Computed values

formula	symmetry	system	method	result
In3TaS2	R3m	-	r2SCAN+rVV10	density 7.33 g/cm³; energy above competing phases 16 meV/atom; cohesive energy 4.40 eV/atom; states at Fermi level 0.31 per eV per atom
Cu2TiSe3	C222, No. 21	-	r2SCAN+rVV10	density 5.29 g/cm³; energy above competing phases 40 meV/atom; cohesive energy 4.27 eV/atom
YBi15O24	Pm, No. 6	-	r2SCAN	density 8.78 g/cm³; energy above competing phases 34 meV/atom; cohesive energy 4.08 eV/atom
BaTeF6	R-3, No. 148	-	r2SCAN+rVV10	density 5.32 g/cm³; energy above competing phases 89 meV/atom; cohesive energy 4.24 eV/atom
Y3Al3O8(CO3)	P6_3/mcm, No. 193	spin polarisation off	r2SCAN	density 4.62 g/cm³; cohesive energy 6.53 eV/atom
Zn2SiS2	R3m, No. 160	-	r2SCAN	density 3.75 g/cm³; energy above competing phases 65 meV/atom; cohesive energy 3.42 eV/atom
TiCrSi4	F222	-	r2SCAN	density 4.55 g/cm³; energy above competing phases 93 meV/atom; cohesive energy 4.79 eV/atom; states at Fermi level 0.48 per eV per atom
B2 ScCu	Pm-3m	-	r2SCAN	density 5.32 g/cm³; energy above competing phases -36 meV/atom; cohesive energy 4.23 eV/atom; states at Fermi level 0.62 per eV per atom